Computed values

With r²SCAN, we obtain for interstitial H (charge -1; with two electrons trapped on metals) in In-Ga-Zn oxide (amorphous, 2:1:3 metal atomic ratio) (remark: not checked against measurements; a learned potential made the glass; with the core hole its sign may differ; most sites may ionize in a larger cell; some sites aren't minima in HSE06; most sites include a lasting rearrangement of the glass; most sites are probably less stable than at charge +1) an O 1s initial-state core-level shift, 1σ across 29 sites, per-site mean over non-hydroxyl O within 4 Å of the defect, relative to the same atoms without the defect of 0.10 eV.
With r²SCAN, we obtain for an O vacancy holding one H (charge -1; with two electrons trapped on metals) in In-Ga-Zn oxide (amorphous, 2:3:1 metal atomic ratio) (remark: not checked against measurements; a learned potential made the glass; with the core hole its sign may differ; some sites may ionize in a larger cell; some sites aren't minima in HSE06; some sites include a lasting rearrangement of the glass; most sites are probably less stable than at charge +1) a 1σ of the initial-state O 1s ΔBE across 30 sites (mean over O within 4 Å of the defect, vs. the same atoms without the defect) of 0.10 eV.